Crystal, Space group, Theory, Remark, Result
C9H4ClErN2O8, P-1, r2SCAN+rVV10, -, electric field gradient Vzz at Cl -3.05 ×10²¹ V/m²; ηQ(Cl) 0.35; Cl NQCC (absolute value) 6.03 MHz; highest-frequency Cl NQR line 3.08 MHz
Rb2Cu2Cl5, Ima2, r2SCAN+rVV10, -, calculated energy gap 0.0 eV
Mg (magnesium), R-3m, r²SCAN, -, unscreened plasma frequency 7.43 eV; rms band velocity at the Fermi level 11.3 ×10⁵ m/s; bulk resistivity × electron mean free path 10.6 ×10⁻¹⁶ Ω m²; lowest free-carrier plasma energy 7.20 eV; largest principal value of ωp 7.87 eV; ρλ product along the best axis 9.76 ×10⁻¹⁶ Ω m²
NaOsCl6, P4_2/m, r2SCAN+rVV10, -, 5d orbital population per Os atom (occupied states) 5.7; centroid of the occupied Os 5d PDOS (E_VBM = 0) -3.63 eV; 3p orbital population per Cl atom (occupied states) 5.3; centroid of the occupied Cl 3p PDOS (E_VBM = 0) -2.01 eV
Sr2Zn3, Cmcm, r²SCAN, -, "L* 87; color coordinate a* -2; CIELAB b* (+ yellow, − blue) 6; C* 6"
Cd3MnS4, P-43m, r2SCAN+rVV10, -, electric field gradient Vzz at S -1.62 ×10²¹ V/m²; ηQ(S) 0.01; S NQCC (absolute value) 2.72 MHz; highest-frequency S NQR line 1.36 MHz
PrCoSi, P4/nmm, r²SCAN, -, 450 nm reflectance 37 %; 550 nm reflectance 50 %; 633 nm reflectance 48 %; 650 nm reflectance 47 %
CsLiMnCl6, P312, HSE, -, maximum absolute site-projected moment within Mn spheres 3.18 Bohr magnetons
Ca8Zn3CoSi8O28, P-4, r2SCAN+U, -, Bader volume averaged over Ca sites 12.4 Å^3; Bader volume averaged over Zn sites 10.0 Å^3; Bader volume averaged over Co sites 10.7 Å^3; Bader volume averaged over Si sites 2.9 Å^3; Bader volume averaged over O sites 16.0 Å^3
PbEuBr4, R-3m, r2SCAN+rVV10, -, density of states at the Fermi energy 0.12 per eV per atom
Y6PtP2S3, C2/m, r²SCAN, -, unscreened plasma frequency 2.64 eV; rms band velocity at the Fermi level 3.54 ×10⁵ m/s; bulk resistivity × electron mean free path 27.6 ×10⁻¹⁶ Ω m²; lowest free-carrier plasma energy 1.99 eV; largest principal value of ωp 3.11 eV; ρλ product along the best axis 22.2 ×10⁻¹⁶ Ω m²
Fe2(HPO3)F2, Pnma, r2SCAN+U, -, electron DOS mass mde 21 m0; Nc at 300 K 2.5e+21 per cm³; gap to the next-higher conduction band in the same spin channel 0.00 eV; mh* 18 m0; effective hole mass for density of states calculations 15 m0; effective density of states in the valence band at 300 K 1.4e+21 per cm³
Sr2Cu(SeO3)2Cl2, P21/c, r²SCAN, -, energy separation to the next valence band of the same spin 0.00 eV
K3HgF6, P2_1/c, r²SCAN, -, effective density of states in the valence band at 300 K 6.7e+20 per cm³; energy separation to the next valence band of the same spin 0.00 eV; splitting between the highest spin-up and highest spin-down valence states 0.18 eV
PbIn2ThBr8, P2/m, r2SCAN+rVV10, -, Bader volume averaged over Pb sites 26.1 Å^3; Bader volume averaged over In sites 32.2 Å^3; Bader volume averaged over Th sites 21.5 Å^3; Bader volume averaged over Br sites 40.9 Å^3
Sr3Ga2Al4, C2/m, r²SCAN, "metallic, and in good metals electrons carry most of the heat", B/G ratio 1.37; speed of sound (longitudinal) 4.94 km/s; transverse speed of sound 3.00 km/s; average elastic wave velocity vm 3.32 km/s; Debye characteristic temperature 335 K; minimum lattice thermal conductivity κ_min 0.70 W/mK